{"formula": "Cu₃ZnSi", "sg": "R-3m", "xc": "r2SCAN meta-GGA", "mean Bader basin volume (Cu) [Å³]": 12.3, "mean Bader basin volume (Zn) [Å³]": 13.8, "mean Bader basin volume (Si) [Å³]": 15.7}